Task: estimate the r2SCAN result for ZrIr4Ga3 (P4/mmm).
Answer: calculated energy gap 0.0 eV

Q: What does r2SCAN give for TiNi2Pt (Cmcm)?
A: The Ti 3d orbital occupancy per atom is 2.9, the occupied Ti 3d band center relative to the Fermi level is -2.84 eV, the Ni 3d orbital occupancy per atom is 8.8, the occupied Ni 3d band center relative to the Fermi level is -2.03 eV, the Pt 5d orbital occupancy per atom is 9.0 and the occupied Pt 5d band center relative to the Fermi level is -4.31 eV.

Q: What does r2SCAN give for NbCoSi (Pnma)?
A: The single-crystal elastic constant C11 is 407 GPa, the single-crystal elastic constant C12 is 160 GPa, the single-crystal elastic constant C13 is 134 GPa, the single-crystal elastic constant C22 is 365 GPa, the single-crystal elastic constant C23 is 175 GPa and the single-crystal elastic constant C33 is 409 GPa.

Q: What does r2SCAN give for RbLi4NbO5 (P-1)?
A: The electron effective mass m* is 5.00 m_0.

Task: estimate the r2SCAN result for La2Pd3Sn4Ge (P-4m2).
Answer: magnitude of CQ(Ge) 54.1 MHz and highest NQR transition frequency for Ge 9.02 MHz

Task: estimate the r2SCAN result for Ta3Ru4Ge (Pmmm).
Answer: Fermi-level DOS projected onto Ta 5d orbitals (per eV per Ta atom) 0.73, Fermi-level DOS projected onto Ru 4d orbitals (per eV per Ru atom) 0.62, Fermi-level DOS projected onto Ge 4s orbitals (per eV per Ge atom) 0.12 and Fermi-level DOS projected onto Ge 4p orbitals (per eV per Ge atom) 0.15

Task: estimate the r2SCAN result for TaNbC2 (P4/mmm).
Answer: single-crystal elastic constant C11 609 GPa, single-crystal elastic constant C12 233 GPa, single-crystal elastic constant C13 133 GPa, single-crystal elastic constant C33 723 GPa, single-crystal elastic constant C44 188 GPa and single-crystal elastic constant C66 290 GPa

Q: What does r²SCAN+U give for Mn2Ti3Nb(PO4)6 (R3)?
A: The mean atomic volume is 13 Å3/atom.

Task: estimate the r2SCAN result for Ti2Be17 (R-3m).
Answer: real part of the dielectric function at 633 nm -0.07 and Im(ε) at 633 nm 18

Q: What does r2SCAN give for Fe2Ni3Rh (Cmmm)?
A: The volume-specific absorption cross-section σ_abs/V of a small sphere in H₂O (400–700 nm) is 10 μm²/μm³ and the volume-specific absorption cross-section σ_abs/V of a small sphere in H₂O (700–1350 nm) is 3.9 μm²/μm³.

Task: estimate the r2SCAN result for Ca2Rh4Sn3Ge (P-4m2).
Answer: real part of the dielectric function at 633 nm -7.7 and Im(ε) at 633 nm 11

Q: What does r2SCAN give for Na4MgNp3N8 (R-3m)?
A: The formation enthalpy is -1.0 eV/atom.

Task: estimate the r²SCAN+SOC result for La2HfO5 (Cmcm).
Answer: spin splitting ΔEVB 0.00 meV, valence-band linear Rashba/Dresselhaus spin-splitting coefficient 0.00 eV Å, conduction band spin-splitting energy 0.00 meV and conduction-band spin-splitting constant α 0.00 eV Å

Task: estimate the r2SCAN result for La2Pd4InP3 (P-4m2).
Answer: average Bader volume of La 20.9 Å^3, average Bader volume of Pd 18.5 Å^3, average Bader volume of In 18.4 Å^3 and average Bader volume of P 18.6 Å^3

Task: estimate the r2SCAN result for Mg7Zn2Ga2 (C2/m).
Answer: imaginary part of the dielectric constant due to interband transitions at 0.5 eV 155, imaginary part of the dielectric constant due to interband transitions at 0.75 eV 97, imaginary part of the dielectric constant due to interband transitions at 1 eV 79, imaginary part of the dielectric constant due to interband transitions at 1.25 eV 53, imaginary part of the dielectric constant due to interband transitions at 1.5 eV 40 and imaginary part of the dielectric constant due to interband transitions at 2 eV 21

Q: What does r²SCAN+rVV10 give for β-copper mercury iodide (I-42m)?
A: The Cu 3d orbital occupancy per atom is 9.9, the Cu 3d-band center vs. VBM (occupied states) is -1.42 eV, the Hg 5d orbital occupancy per atom is 10, the Hg 5d-band center vs. VBM (occupied states) is -7.26 eV, the I 5p orbital occupancy per atom is 5.4 and the I 5p-band center vs. VBM (occupied states) is -3.17 eV.

Task: estimate the r²SCAN+rVV10 result for PmH2Br (P-3m1).
Answer: electron effective mass m* 0.90 m_0

Task: estimate the r²SCAN+U result for Li8Ti4O11 (P1).
Answer: average Bader volume of Li 3.0 Å^3, average Bader volume of Ti 9.0 Å^3 and average Bader volume of O 13.9 Å^3

Task: estimate the r²SCAN+U result for BiNiSc2O6 (R3).
Answer: K/G 2.44, vl 6.31 km s⁻¹, transverse sound velocity 3.25 km s⁻¹, Debye sound velocity vD 3.64 km s⁻¹, T_Debye 471 K and minimum lattice thermal conductivity κ_min 1.3 W m-1 K-1

Q: What does r²SCAN+rVV10 give for C20H32Cl2CuN4O12 (P-1)?
A: The first-neighbor distance r(H–O) is 0.97 angstrom, the first-neighbor distance r(H–C) is 1.08 angstrom, the first-neighbor distance r(N–O) is 1.30 angstrom, the C–C nearest-neighbor distance is 1.37 angstrom, the first-neighbor distance r(Cu–O) is 1.96 angstrom and the first-neighbor distance r(H–Cl) is 2.09 angstrom.

Q: What does r²SCAN+rVV10 give for La8Ir3AuTe4 (R-3m)?
A: The imaginary part of the dielectric constant due to interband transitions at 3 eV is 16 and the imaginary part of the dielectric constant due to interband transitions at 5 eV is 8.7.

Q: What does r2SCAN give for RaGa2SiS6 (P1)?
A: The conduction-band density-of-states effective mass is 0.56 m_0, the electron effective density of states (Nc) at 300 K is 1.1e+19 per cm³, the CB1–CB2 separation is 0.36 eV, the mh* is 2.2 m_0, the valence band DOS mass is 4.4 m_0 and the effective density of states for holes at T = 300 K is 2.3e+20 per cm³.

Q: What does r²SCAN+rVV10 give for Bi2O3 (Pbcn)?
A: The valence band DOS mass is 3.6 m_0, the effective density of states for holes at T = 300 K is 1.7e+20 per cm³ and the splitting of the top two valence bands is 0.00 eV.

Task: estimate the r2SCAN result for AgBeAsO4 (I-4).
Answer: mean atomic volume 13 Å3/atom